Within r2SCAN meta-GGA, Na_Ba in Ba2CaS3 in P-3m1, #164 (1 in 8) (remark: doubtful: the moment doesn't fit the electron count, so bands are partly filled on this k-mesh) is found to have a total spin magnetic moment of the cell of 0.664 μ_B and a largest local spin magnetic moment μ_spin of 0.048 μ_B.
Within PBEsol+DMFT, Mo2S3Te5V2 in P3m1, #156 is found to have a maximum long-time d-shell magnetic moment in the paramagnetic phase of 0.756 μ_B and a maximum equal-time d-shell moment of 2.007 μ_B.